DFT results

compound	symmetry	system	theory	remark	result
B1 Ga2 P4 Sc1	Pm, monoclinic	at 8 GPa	RPBE	-	orientationally averaged effective hole mass (harmonic average) 0.590 m0
ordered W0.75Mo0.25S2	P-6m2, hexagonal	+0.75% shear strain between [1-100] and [0001]	PBE+D3(BJ)	-	orientationally averaged effective hole mass (harmonic average) 0.674 m0; strain energy 0.071 meV per atom; shear stress 0.165 GPa
In2 La1 O6 Y1	P3m1, trigonal	at 9 GPa	LDA	-	orientationally averaged effective hole mass (harmonic average) 4.022 m0
S2 Sn1 Sr1	Pmm2, orthorhombic	-	PW91	-	orientationally averaged effective hole mass (harmonic average) 0.089 m0
ReO3-type AlF3	-	-3% biaxial strain in the (001) plane	PBEsol	doubtful	orientationally averaged effective hole mass (harmonic average) 2.500 m0
InGaS2	Pmn21	-	PBEsol	-	orientationally averaged effective hole mass (harmonic average) 0.436 m0; Hill shear modulus 25.54 GPa; polycrystalline Young's modulus (Hill) 61.92 GPa; isotropic Poisson ratio (VRH) 0.212; longitudinal acoustic velocity (polycrystalline average) 3.796 km/s
Ca2 O6 Sn1 Zr1	Amm2, orthorhombic	-	PBEsol	doubtful	orientationally averaged effective hole mass (harmonic average) 1.633 m0
Ge1 Hf1 O6 Si1	P2, monoclinic	-	r2SCAN+rVV10	doubtful	orientationally averaged effective hole mass (harmonic average) 2.565 m0
B2 Te5	I4/m, tetragonal	-	revPBE	-	orientationally averaged effective hole mass (harmonic average) 0.302 m0
Ti3N2O3	Cmc21	-	SCAN	-	orientationally averaged effective hole mass (harmonic average) 1.717 m0
ordered SnZnS1.5Se0.5	P3m1, trigonal	-	LDA	-	orientationally averaged effective hole mass (harmonic average) 0.437 m0
Al2Zr2O7	C2/m	at 4 GPa	LDA	-	orientationally averaged effective hole mass (harmonic average) 1.591 m0
ilmenite-type MgGeO3	R-3	-	r2SCAN	doubtful	orientationally averaged effective hole mass (harmonic average) 1.966 m0
wurtzite AlAs	P63mc, hexagonal	on the lattice of GaAs	GLLB-SC	-	orientationally averaged effective hole mass (harmonic average) 0.354 m0
Pb2HfSnO6	Fm-3m	-	SCAN	doubtful	orientationally averaged effective hole mass (harmonic average) 0.802 m0
zinc-blende HfC	F-43m	-1.5% uniaxial strain along [001]	GLLB-SC	doubtful	orientationally averaged effective hole mass (harmonic average) 0.834 m0